When the As_Ga–Cu_Ga pair in cubic GaAs (charge 0, atom: As with 4 As at 2.49 to 2.50 Å, part of the defect) is calculated with r²SCAN ΔSCF (remark: such values missed their lab check; one k-point can split like atoms by about 0.3 eV; less sure, as charge may have moved towards the hole), the ΔE_B(As 3d) relative to the perfect crystal is 1.74 eV and the final-state contribution to the As 3d core-level shift relative to the perfect crystal is -0.27 eV.
When an As atom (bonded to 1 S at 2.39 Å, 1 Ga at 2.60 Å and 1 In at 2.69 Å; bonded to the added S; 0.9 Å into the In0.5Ga0.5As from the interface) at an As dangling bond (backed by one As, one Ga and one In) with S in place of the As (charge 0; 1.3 Å into the In0.5Ga0.5As from the interface) in a stack of Al2O3 on the As-terminated In0.5Ga0.5As(001) surface is calculated with HSE06 ΔSCF (remark: atoms' shifts narrowly missed their lab check; one small model of the interface; the alloy is an ordered stand-in), the As 3d core-level shift (CLS) from the mean binding energy inside the In0.5Ga0.5As in the absence of the defect is 0.52 eV.